beta-Ga2O3 (space group C2/m), Ge on Ga's site next to interstitial O, in its lowest form at each charge by DD-r²SCAN (remark: not checked against measurements) -> min eig(P_ij), elastic dipole tensor, q = +1, E_F − E_VBM = 0 (positive for expansion) 2.2 eV, intermediate principal value of the elastic dipole tensor (positive = expansive) for charge state +1, Fermi level at the VBM 8.7 eV, highest principal component of the elastic dipole tensor, P_max (charge state +1, Fermi level at the valence band maximum, positive for expansion of the host) 16.4 eV
H-covered Si(001)-2×1, strained by −1.5% in its plane, reaction SiH2(g) + H* → SiH3* (insertion in a surface bond) at a surface Si atom, 2.29 nm² cell by r²SCAN+rVV10 -> product-state bond length of the newly formed Si–Si bond 2.33 angstrom, length of the newly formed Si-H bond in the product 1.49 angstrom
reaction Rh(acac)(CO)2* → Rh(CO)2* + acac* on Rh(111) precovered with 10.2 O per nm², 1.57 nm² cell, acac: acetylacetonate by harmonic transition-state theory on rev-vdW-DF2 (remark: this method missed its lab check on clean surfaces' barriers; a lower path may have been missed; any barrier to entering the layer is left out; may be too fast, as any rise to the separated fragments isn't counted) -> log10(s_r) at 300 °C, with s_r the reactive sticking coefficient without blocking by the layer -2.2
Ti(NMe2)4 adsorbed on bare CoSi2(111), ending in a Si-Co-Si trilayer, intact molecule, surface coverage 0.91 nm^-2 by r²SCAN+rVV10 (remark: not checked against measurements) -> adsorption energy E_ads (negative = exothermic) -3.11 eV
GaN (space group P63mc), 1/3[-12-10](10-10) slip, interlayer distance across the slip plane: 1.84 Å by HSE06 on r²SCAN geometries (remark: not checked against measurements) -> γ_us (normal relaxation only) 2599 mJ/m²
HfO2, O PKA, monoclinic baddeleyite structure, axes a < b < c, β = 99°, bonded to 4 Hf, 192-atom cell at 0 K, kicked along [0.99 -1 -0.94], 71° from pointing at a bonded neighbour, on a line that passes 0.1 Å from the O atom 3.6 Å ahead, one trajectory after a recoil of 14.3 eV by r²SCAN molecular dynamics (remark: may be off, as a trajectory didn't conserve energy well) -> PE at 2.58 fs, referenced to the perfect lattice 0.56 eV, PE at 4.34 fs, referenced to the perfect lattice 1.31 eV, PE at 6.15 fs, referenced to the perfect lattice 2.21 eV, PE at 9.01 fs, referenced to the perfect lattice 3.79 eV, PE at 13.26 fs, referenced to the perfect lattice 6.22 eV, PE at 18.42 fs, referenced to the perfect lattice 8.59 eV
the reaction CH4* → CH3* + H* on Si-terminated ZrSi2(021) (axes c < a < b) by r²SCAN+rVV10//rev-vdW-DF2 (remark: the same calculation in rev-vdW-DF2 missed its lab check) -> activation energy (E_a) relative to the adsorbed reactant state 1.26 eV, saddle-point energy with respect to the gaseous reactant 1.13 eV
slab model of the orthorhombic Pca21 ZrO2 (010) surface (free-standing, 6 cation layers), c as the polar axis, biaxial strain of +1.5%, no adsorbates by r²SCAN+rVV10 (remark: not checked against measurements; it may have no barrier to the lower form; only metastable) -> surface energy per unit area (mean of both faces, relative to the equally strained crystal) 2.01 J m-2, energy with respect to strain-free monoclinic bulk (P21/c) 630.0 meV per cation, energy relative to the most stable structure found for this film 27 meV per cation, abs(E_vac(top face) − E_vac(bottom face)) 0.00 eV
the reaction SiClOCH3* → CH3O* + SiCl* on Si-terminated NbSi2(10-12) by rev-vdW-DF2 (remark: the barrier may be too low, as DFT didn't follow the whole path) -> d_TS(O-Si), breaking bond 2.09 angstrom, magnitude of the imaginary frequency at the transition state in the rigid-slab approximation 56 1/cm, net atomic Bader charges summed over the adsorbate in the transition state -0.74 e, ZPE correction to E_a,fwd -0.03 eV
a-Si3N4 surface bearing 4.3 NH2 groups and 4.3 NH groups per nm², H2 adsorbed on a full inhibitor layer of benzotriazole (bound by benzotriazole + NH2* → C6H4N3* + NH3; 3.4 per nm²), 1.16 nm² supercell by transition-state theory on r²SCAN+rVV10 (remark: this method missed its lab check on layers' densities and losses; one patch of a glass that a learned potential made; the slab has a lower form) -> Arrhenius activation energy of molecular desorption at 250 °C 0.04 eV, log10 of the prefactor of molecular desorption in s⁻¹ at 250 °C 12.9, log10 of the rate constant for non-dissociative desorption in s⁻¹ at 150 °C 12.4, log10 of the rate constant for non-dissociative desorption in s⁻¹ at 250 °C 12.5, log10 of the rate constant for non-dissociative desorption in s⁻¹ at 350 °C 12.6, log10 of the rate constant for non-dissociative desorption in s⁻¹ at 450 °C 12.6
gaseous LiCl⁻, doublet, anion of: lithium chloride by ωB97X-D3(BJ) -> zero-point vibrational energy 0.032 eV, ω_e 513 1/cm
the gas-phase reaction TaEt5 → TaEt4 + Et by a collision-limit estimate on ωB97M-V//PBE0-D3(BJ) (remark: not checked against measurements) -> log10 of an upper bound on the high-pressure rate constant in s⁻¹ at 200 °C -2.5, log10 of an upper bound on the high-pressure rate constant in s⁻¹ at 300 °C 1.5, log10 of an upper bound on the high-pressure rate constant in s⁻¹ at 400 °C 4.4
B2 ScCu (space group Pm-3m) by HSE06 (remark: not checked against measurements) -> ρλ at constant λ 9.00 ×10⁻¹⁶ Ω m²
ZB GaAs, As vacancy, charge +2, spin 1/2, about C3v symmetry, nucleus: Ga with 3 As at 2.40 Å, 4.5 Å from the atom with the most spin by HSE06 (remark: this charge is never the stable one; the isotropic part lacks core polarization) -> smallest-magnitude principal value of the ⁶⁹Ga hyperfine tensor 4.25 MHz, gallium-69 hyperfine parameter along the principal axis of second-strongest coupling 4.25 MHz, ⁶⁹Ga principal hyperfine coupling constant (largest in magnitude) 49.3 MHz
3C-SiC (space group F-43m), Cr substituting for C by HSE06 (remark: this method missed its lab check on levels) -> PL FWHM (300 K, electron capture, initial charge +2) 0.40 eV
sapphire (Al2O3), Nb substituting for Al, charge state +2 by HSE06 -> separation between the niobium atom and each of its 3 nearest oxygen atoms 1.88 angstrom, k_stretch(Nb–O) for the 3 nearest O atoms 18.5 eV/Å², niobium–oxygen separation for the 4th to 6th closest neighbouring oxygen atoms 2.04 angstrom, bond-stretching force constant k between Nb and its 4th through 6th closest O atoms 5.8 eV/Å²
gaseous TiCp2(OtBu)2 by PBE0-D3(BJ) -> shortest centre–ligand Ti–C bond length 2.422 angstrom, longest Ti–C distance from central atom to ligand 2.477 angstrom, shortest centre–ligand Ti–O bond length 1.810 angstrom, longest Ti–O distance from central atom to ligand 1.829 angstrom, q_IAO of the central Ti 1.38 e, central-atom Ti charge from Bader charge analysis 2.09 e
non-crystalline In–Ga–Zn oxide with [In]:[Ga]:[Zn] = 1:1:2, Ga atom (bonded to 4 O; 3.32 Å from the defect) at interstitial H (charge +1; as a hydroxyl; nearest metals In at 2.5 Å, Zn at 2.5 Å, Zn at 2.5 Å, Ga at 2.9 Å and In at 3.2 Å) by HSE06 on r²SCAN geometries (remark: such values missed their lab check; a learned potential made the glass; the sign means little, as η is near 1) -> ⁷¹Ga quadrupole coupling C_Q (eQV_zz/h) 14.0 MHz
CuAl2 (space group I4/mcm), P interstitial, most favorable site, P 4-fold coordinated to Al, μ_P referenced to PH3 consumed and H2 formed by r2SCAN (remark: not checked against measurements) -> energy of solution ΔE_sol (ZPE not included) 1.09 eV, zero-point-corrected energy of solution ΔE_sol 0.91 eV
the reactant complex of the gas-phase ligand exchange MoO2Br2 + AlH(CH3)2 → MoH(O)2Br + Al(CH3)2Br, singlet by ωB97X-D3(BJ) -> distance between the Mo and Br atoms whose bond is broken in the reaction 2.39 angstrom, MBO of the Mo–Br bond that breaks in the reaction 1.12, distance between the Al and H atoms whose bond is broken in the reaction 1.69 angstrom, MBO of the Al–H bond that breaks in the reaction 0.52, molybdenum–hydrogen distance for the bond that the reaction forms 2.06 angstrom, Mayer bond order for the molybdenum–hydrogen bond established in the course of the reaction 0.40
Ga–P bond cleavage in Ga(OH)2(H2O)-PH2 (a cluster model of GaP) by OH⁻ in aqueous solution, explicit solvation by 6 extra waters, 1 molar etchant, hydrolytic mechanism by PBE0-D3(BJ)/SMD//B3LYP-D4 (remark: this method missed its lab check; in ωB97M-V/SMD it lies below a neighboring minimum, so is no barrier from that side; includes the metal's uptake of water; the metal may hold too few waters) -> ΔG(separated reactants → TS2) at 25 °C (H transfer) 9.4 kJ/mol
aqueous cleavage of the Si-O bond of Si(OH)2-O in the ring Si(OH)2O(Si(OH)2O)3 (a cluster model of SiO2) by H3PO4, 3 additional explicit waters, etchant concentration 1 mol/L, associative mechanism, alternative to the lowest-energy path located by LC-ωPBE-D3(BJ)/SMD//B3LYP-D4 (remark: this method missed its lab check) -> free energy of activation ΔG_act (25 °C, max. rise from reactants or any prior minimum) 69.4 kJ/mol
CH2CHCCH on Mo(111) by optB88-vdW//rev-vdW-DF2 (remark: the same calculation in rev-vdW-DF2 missed its lab check on binding energies) -> harmonic Gibbs free energy of adsorption at 10 Pa and 200 °C -2.42 eV, harmonic Gibbs free energy of adsorption at 10 Pa and 300 °C -2.12 eV, harmonic Gibbs free energy of adsorption at 10 Pa and 400 °C -1.82 eV
the reactant complex of the gas-phase ligand exchange WOF4 + AlH(CH3)2 → WH(O)F3 + Al(CH3)2F, singlet by ωB97X-D3(BJ) -> aluminum–fluorine distance for the bond that the reaction forms 3.40 angstrom, Mayer bond order for the aluminum–fluorine bond established in the course of the reaction 0.00